First-principles data

Within PBEsol, C/Ir(110) (single adatom) is found to have a shortest distance to an Ir atom at the transition state of the lowest-barrier hop of 1.97 angstrom, a vertical distance above the clean surface's outermost atom at the saddle of the minimum-barrier hop of 0.65 angstrom, a Bader charge at the saddle point of the lowest-barrier hop of -0.52 e and an adatom local spin magnetic moment, magnitude, by Hirshfeld analysis at the saddle of the minimum-barrier hop of 0.00 μB.